Calculated properties

formula; space group; system; functional; remark; result
amorphous In-Ga-Zn-O (In:Ga:Zn = 5:1:3); -; "O atom (bonded to 2 Ga and 2 Zn; 3.93 Å from the defect) at an O vacancy (charge 0; the missing O was bonded to 1 Ga and 2 Zn; nearest metals Ga at 1.6 Å, Zn at 1.7 Å, Zn at 1.8 Å, In at 3.0 Å and Ga at 3.4 Å)"; LAK on r2SCAN geometries; "such values missed their lab check; a learned potential made the glass"; NQCC C_Q for ¹⁷O 3.08 MHz
the reaction MoOBr3* → MoBr3* + O* on Mo(321); -; -; r2SCAN+rVV10//rev-vdW-DF2; this method puts whole depositions too far uphill; surface reaction energy ΔE, each adsorbate in its own cell 0.58 eV
free pair of neutral molybdenum and tantalum atoms; -; for the lowest-energy unrestricted determinant found; scalar-relativistic r2SCAN; -; "⟨S²⟩(R = 0.8 Å) 0.76; ⟨S²⟩(R = 0.9 Å) 0.75; ⟨S²⟩(R = 1 Å) 0.75; ⟨S²⟩(R = 1.1 Å) 0.75; ⟨S²⟩(R = 1.2 Å) 0.75; ⟨S²⟩(R = 1.3 Å) 0.75"
monoclinic ZrO2; P21/c, No. 14; point defect Rh_{Zr}, ground-state structure at each charge state q; r2SCAN; not checked against measurements; "ε(3-/-) − Ev 3.29 eV; pressure coefficient of the (-1/-3) charge transition level with respect to the valence band edge 23 meV/GPa; pressure coefficient of EC − ε(-1/-3) -22 meV/GPa"
amorphous In-Ga-Zn-O (In:Ga:Zn = 1:3:2); -; "O atom (bonded to 3 Ga and 1 Zn; to 2 Ga and 1 Zn without the defect; 3.16 Å from the defect) at an O vacancy holding one H (charge +1; as H on metal; the missing O was bonded to 1 In and 2 Ga; nearest metals Ga at 1.8 Å, In at 2.1 Å, Ga at 2.8 Å, Ga at 3.2 Å and Ga at 3.2 Å)"; r2SCAN; "such values missed their lab check; a learned potential made the glass; the sign means little, as η is near 1"; "NQCC C_Q for ¹⁷O -3.81 MHz; electric-field-gradient (EFG) asymmetry η 0.93"
gaseous SnCl3(NCMe); -; name: (acetonitrile)trichlorotin; ωB97M-V//ωB97X-D3(BJ); not checked against measurements; adiabatic IP 6.70 eV
(Mg, Mo)-codoped w-AlN with Mg on 37.5% and Mo on 12.5% of cation sites; -; zero stress, one Al24Mg18Mo6N48 special quasirandom structure (SQS); LDA; "the same calculation in HSE06 missed its lab check; an electronic state is unsure"; computed band gap (counting any defect levels) 0.01 eV
tetragonal Mg2Ir5AlB2; P4/mbm, No. 127; after r2SCAN structural relaxation; r2SCAN + spin-orbit coupling; -; "resistivity–mean free path product for transport along a, constant-λ approximation 30.8 ×10⁻¹⁶ Ω m²; (ρ₀λ)_c, constant mean free path 9.89 ×10⁻¹⁶ Ω m²; ρ0λ from the directionally averaged conductivity in the constant-mean-free-path approximation 18.1 ×10⁻¹⁶ Ω m²"
hexagonal NbSi2; P6222, No. 180; point defect Cu_{Si}; RPBE + defect scattering theory; not checked against measurements; Tr(Δρ0)/(3c) (c → 0) 31.6 μΩ cm per at.%
bulk solid AlF3; R-3c; etch reaction AlF3(s) + 3 HI(g) → AlI3(g) + 3 HF(g); rev-vdW-DF2//r2SCAN+rVV10; only r2SCAN+rVV10 has a lab check's verdict; ΔE_rxn per atom removed (overall reaction) 3.84 eV
vacancy of O at the 180° domain wall on (11-20) in R3c LiNbO3; -; Y-wall, charge state +2, defect site (0.875, 0.25, 0.625) in rhombohedral coordinates of the non-polar reference structure, 82 Å² wall area per defect; LDA on r2SCAN+rVV10 geometries; "not checked against measurements; uncorrected for its images' field, which can attract the wall"; "energy barrier for the domain wall to step through the defect in the easier direction 0.024 eV; Ea for the wall step through the defect, harder direction 0.045 eV; overall barrier to wall passage through the defect, lower-barrier direction 0.238 eV; highest overall energy barrier for domain-wall motion past the defect in the harder direction 0.331 eV"
the reaction SiH3Cl* → SiH3* + Cl* on Si/Ti-terminated C54-TiSi2(131) (axes a < b < c); -; -; RPBE//rev-vdW-DF2; it probably has a faster way to split; "activation energy from the adsorbed reactant 0.20 eV; apparent activation barrier, referenced to the gas-phase reactant -0.50 eV"
electron-impact ion-pair formation from gas-phase In(PH3) giving PH3⁺ + In⁻; -; -; ωB97M-V//ωB97X-D3(BJ); "not checked against measurements; an atom's spin-orbit lowering may be too small"; thermodynamic energy threshold E_thr at 0 K 9.62 eV
corundum (Al2O3); -; point defect Fe_{Al}, total spin moment of 5 μB in the 0 charge state and 4 μB in the -1 charge state; r2SCAN; such energies were too low in their lab check; "vertical optical emission energy, conduction band to defect, charge 0 before capture 2.35 eV; vertical absorption energy for exciting an electron from the defect at charge -1 to the conduction band 4.49 eV; vertical luminescence energy for valence-band hole capture, initial defect charge -1 2.66 eV; vertical absorption energy for exciting a valence band electron to the defect at charge 0 4.80 eV"
a-SiO2 with an OH site density of 4.1 sites/nm²; -; trimethoxy(phenyl)silane adsorbed, surface cell area 1.45 nm²; transition-state theory on rev-vdW-DF2//r2SCAN+rVV10; "not checked against measurements; one patch of a glass that a learned potential made; the slab has a lower form"; "activation energy of non-dissociative desorption at 250 °C (Arrhenius) 1.27 eV; lg(k_des/s⁻¹), molecular desorption, T = 150 °C 4.9; lg(k_des/s⁻¹), molecular desorption, T = 250 °C 7.8; lg(k_des/s⁻¹), molecular desorption, T = 350 °C 9.7; lg(k_des/s⁻¹), molecular desorption, T = 450 °C 11.1"
an isolated pair of neutral Ar and As atoms; -; lowest electronic state found, relative to the separate atoms; scalar-relativistic LDA; not checked against measurements; "E_int at R = 0.5 Å 1147.2 eV; E_int at R = 0.6 Å 627.1 eV; E_int at R = 0.7 Å 373.6 eV; E_int at R = 0.8 Å 239.0 eV; E_int at R = 0.9 Å 158.6 eV; E_int at R = 1 Å 106.2 eV"
AuAl2; Fm-3m; Cl trapped at a vacancy of Au, Cl next to 8 Al; r2SCAN+rVV10 on rescaled r2SCAN geometries; not checked against measurements; binding energy Eb between the vacancy and the Cl interstitial (zero-point vibrations omitted, positive if binding is favourable) 2.87 eV
H-terminated Si(001)-(2×1) except at the reaction site; -; "reaction C2H2(g) → C2H2* (addition to dangling bonds; one C atom bonds to each site) at the two atoms of one dimer (bare Ge and bare Ge), 2.36 nm² supercell"; rev-vdW-DF2//r2SCAN+rVV10; not checked against measurements; "reactant adsorption energy (negative if bound) -0.45 eV; energy of the product relative to the separated reactants -1.86 eV"
tetragonal NbP; I41md, No. 109; free-standing (100) slab, 1.17 nm thick,, 7-layer slab; PBEsol on rescaled r2SCAN geometries; functionals differ widely on its moments; maximum magnetic moment per atomic site 0.00 Bohr magnetons
lanthanum- and gallium-doped Pca2_1 Hf0.5Zr0.5O2 with the two dopants on 6.25% and 6.25% of the cation sites respectively and 3.12% of the O sites vacant for charge compensation; -; fully relaxed (zero stress), one Hf14Zr14La2Ga2O62 SQS realization, single ferroelectric domain, Voigt axes 1 ∥ long lattice vector and 3 ∥ P counted from fluorite; LDA; not checked against measurements; "piezoelectric modulus d33 -3.3 pm/V; piezoelectric modulus d31 0.3 pm/V; piezoelectric modulus d32 -2.8 pm/V; piezoelectric modulus d15 -0.4 pm/V; piezoelectric modulus d24 6.4 pm/V; piezoelectric strain coefficient d33,f of a laterally clamped film, along c -4.26 pm/V"
ZrCl4 adsorbed on bare rutile SnO2(110); -; coverage 0.78 per nm², intact; rev-vdW-DF2//r2SCAN+rVV10; "not checked against measurements; partly dissociated, with a bond stretched by over 18%; depends on the slab's thickness; at best metastable, as a reacted form is lower in r2SCAN+rVV10"; adsorption energy, negative when adsorption is favourable -2.73 eV
the gas-phase reaction SnH3(nPr) → SnH4 + propene; -; -; ωB97M-V//PBE0-D3(BJ); not checked against measurements; "single-step enthalpy barrier at 298 K 329.0 kJ/mol; single-step Gibbs free energy barrier at 298 K and 1 bar 329 kJ/mol; single-step Gibbs free energy barrier at 500 K and 1 bar 329 kJ/mol; single-step Gibbs free energy barrier at 700 K and 1 bar 327 kJ/mol"
conversion of gaseous Nb((CH3)3CN)(N(CH3)2)3 and NH3 into gaseous Nb((CH3)3CNH)(N(CH3)2)3(NH2) via addition; -; -; PBE0-D3(BJ)//ωB97X-D3(BJ); not checked against measurements; activation enthalpy at 298 K relative to the separated reactants on the singlet surface 67.0 kJ/mol
Al; Fm-3m; Cu-H pair (Cu on Al's site and interstitial H), 108-site supercell; RPBE on rescaled r2SCAN geometries; "not checked against measurements; takes r2SCAN's k-mesh correction, which is too large for this functional"; binding energy of the lowest-energy configuration found (positive = attractive) 0.039 eV